With r²SCAN+U, we obtain for BaCoNb2O8 (P-1) (600 K) a median group velocity of heat-carrying phonons along the direction of highest thermal conductivity of 1.8 km s⁻¹ and a median τ of heat-carrying phonons along the κ_max direction of 0.51 ps. Calculations on RbInTe2 (I4/mcm) (300 K) with r²SCAN+rVV10 yield a median group velocity of heat-carrying phonons along the direction of highest thermal conductivity of 1.1 km s⁻¹ and a median τ of heat-carrying phonons along the κ_max direction of 12 ps. Calculations on BaP10 (Cmc21) (600 K) with r2SCAN yield a median group speed of heat-carrying modes in the direction of poorest heat conduction of 1.6 km s⁻¹ and a median τ of heat-carrying phonons along the direction of lowest κ of 7.2 ps. Calculations on YPaS4 (C2/m) (600 K) with r²SCAN+rVV10 yield a median group speed of heat-carrying modes in the direction of poorest heat conduction of 1.4 km s⁻¹ and a median τ of heat-carrying phonons along the direction of lowest κ of 17 ps.